{"compound": "orthorhombic Mn4NiSi5", "space_group": "P2_12_12_1", "method": "r²SCAN", "heat of formation [eV atom⁻¹]": -0.34}
{"compound": "Ba3Sr6La6Al6Re4O35", "space_group": "Immm", "system": "(101) surface", "method": "r²SCAN", "ionization potential (IP) [eV]": 4.27}
{"compound": "InSn3Sb", "space_group": "Imma", "system": "(103) surface", "method": "r2SCAN+rVV10", "surface formation energy [J/m²]": 0.62}
{"compound": "triclinic La2MgGeO6", "space_group": "P-1", "method": "HSE06", "computed band gap E_g [eV]": 5.25}
{"compound": "orthorhombic MnFe2IrO6", "space_group": "Ibca", "method": "r2SCAN+U", "D_calc [g cm⁻³]": 7.04, "signed distance to the hull of all other phases (positive above) [meV per atom]": 139}
{"compound": "monoclinic Li3Mo4O5N3", "space_group": "C2/m", "method": "r2SCANh", "net spin moment [μ_B/atom]": 0.00}
{"compound": "monoclinic ZrNb2O7", "space_group": "P2_1/c", "method": "r2SCAN+rVV10", "D_calc [g cm⁻³]": 5.46, "signed distance to the hull of all other phases (positive above) [meV per atom]": 18, "E_coh per atom [eV atom⁻¹]": 7.12}
{"compound": "tetragonal Ca2Al2SiO6(OH)2", "space_group": "I-42m", "method": "r²SCAN", "heat of formation [eV atom⁻¹]": -2.89, "expt.": "Ca2Al2SiO6(OH)2 (bicchulite, I-43m): formation enthalpy = -1036.6 kcal/mol"}